First-principles data

ferruccite (sodium borofluoride) in Cmcm, +1% biaxial strain in the (100) plane by r²SCAN => calculated minimum vertical band gap 9.128 eV